Calculated properties

compound  symmetry  method  result
C3Bi2Se2  P-3m1  r2SCAN  calculated density 6.47 g/cc; energy above the convex hull of competing phases 98 meV/atom; cohesive energy Ec 4.75 eV atom⁻¹; electronic density of states at the Fermi level N(EF) 0.51 per eV per atom
triclinic Ti15SiO32  P1  r²SCAN+U  calculated density 3.86 g/cc; energy above the convex hull of competing phases 22 meV/atom